Calculated properties

We ran DFT (r2SCAN) on ScMgCCl (P6_3mc, no. 186) and found that its strongest Raman line above 50 cm⁻¹ is 410 cm⁻¹, its scattering efficiency of the strongest Raman line above 50 cm⁻¹ is 776.8 10⁻⁹ per cm and steradian, its scattering efficiency of all the Raman lines above 50 cm⁻¹, longitudinal ones aside is 1815.9 10⁻⁹ per cm and steradian, its share of the strongest Raman line in the spectrum's area is 43 % and its highest vibration at Γ, without the longitudinal shift is 596 cm⁻¹. When silicon pyrophosphate (SiP2O7) (C2/c, no. 15) is calculated with DFT (r2SCAN), the strongest Raman line above 50 cm⁻¹ is 545 cm⁻¹, the scattering efficiency of the strongest Raman line above 50 cm⁻¹ is 36.5 10⁻⁹ per cm and steradian, the scattering efficiency of all the Raman lines above 50 cm⁻¹, longitudinal ones aside is 131.4 10⁻⁹ per cm and steradian, the share of the strongest Raman line in the spectrum's area is 28 % and the highest vibration at Γ, without the longitudinal shift is 1295 cm⁻¹. In experiments on SiP2O7 (cubic, Pa-3), the highest zone-centre phonon is 1234 cm⁻¹ (polycrystal, Ag mode, Raman spectroscopy).